{"formula": "Pt(111), with a quarter layer of O in fcc hollows (2×2)", "case": "surface O atom (bonded to 3 Pt, and to Si of the adsorbate; 0.2 Å above the adsorbate-free surface's top heavy atom) beside reacted SiMe3Cl (split into C3H9Si (on O) and Cl (on Pt)), coverage 0.94 per nm²", "xc": "r2SCAN+rVV10", "remark": "other products may be lower", "min. O-Pt bond distance [Å]": 2.13, "maximum bond distance r_max(O–Pt) [Å]": 2.19, "r(O_surf–Si_ads) [Å]": 1.72}